{"formula": "ordered Hf0.5Zr0.5O2", "sg": "Pc, #7", "case": "vacancy–W complex (Vac(Hf)–W(Hf)), polar orthorhombic phase, Hf and Zr in alternate (001) planes, charge -3, spin 1/2, about C1 symmetry, nucleus: Zr with 7 O at 1.94 to 2.46 Å, 3.87 Å from the atom with the most spin", "xc": "hybrid DFT (HSE06)", "remark": "hardly checked against measurements for such a metal; the isotropic part lacks core polarization", "b(⁹¹Zr) (axial hf coupling, A∥ = a + 2b) [MHz]": -0.63}